{"compound": "Tl2Ti2O7", "space_group": "#4", "method": "Meep, on r2SCAN with the gap of HSE06", "wire-grid extinction ratio at 248 nm [dB]": 50.7, "wire-grid transmittance at 248 nm [%]": 41}
{"compound": "CsRbMgCd2Te4", "space_group": "#55", "method": "Meep, on r2SCAN+rVV10 with the gap of HSE06", "wire-grid extinction ratio at 248 nm [dB]": 53.1, "wire-grid transmittance at 248 nm [%]": 40}
{"compound": "Hg2ZnTe3", "space_group": "#44", "system": "gap: HSE06, wavelength: 248, period: 100, width: 30, height: 150", "method": "an index that was given by hand", "remark": "with an index that was given by hand", "wire-grid extinction ratio at 248 nm [dB]": 52.0, "wire-grid transmittance at 248 nm [%]": 41, "film's refractive index n at 248 nm": 2.76, "film's extinction coefficient k at 248 nm": 1.68}
{"compound": "NaLiGa2Te4", "space_group": "#82", "method": "Meep, on r2SCAN+rVV10 with the gap of HSE06", "wire-grid extinction ratio at 248 nm [dB]": 55.1, "wire-grid transmittance at 248 nm [%]": 41}
{"compound": "Cu2Pt3O8", "space_group": "C2/m", "method": "Meep, on r2SCAN+U with the gap of HSE06", "wire-grid extinction ratio at 248 nm [dB]": 24.7, "wire-grid transmittance at 248 nm [%]": 47}
{"compound": "CaLaAgS3", "space_group": "Pnma", "method": "Meep, on r2SCAN with the gap of HSE06", "wire-grid extinction ratio at 248 nm [dB]": 44.0, "wire-grid transmittance at 248 nm [%]": 40}
{"compound": "Y6Cu11O24", "space_group": "P-1", "method": "Meep, on r2SCAN+U with the gap of HSE06", "wire-grid extinction ratio at 248 nm [dB]": 18.0, "wire-grid transmittance at 248 nm [%]": 44}
{"compound": "Sr5La19Bi3S29", "space_group": "#1", "system": "gap: HSE06, wavelength: 248, period: 100, width: 30, height: 150", "method": "Meep, on r2SCAN with the gap of HSE06", "wire-grid extinction ratio at 248 nm [dB]": 51.8, "wire-grid transmittance at 248 nm [%]": 41}
{"compound": "RbInTe2", "space_group": "I4/mcm", "system": "gap: HSE06, wavelength: 248, period: 100, width: 30, height: 150", "method": "Meep, on r2SCAN with the gap of HSE06", "wire-grid extinction ratio at 248 nm [dB]": 37.3, "wire-grid transmittance at 248 nm [%]": 42}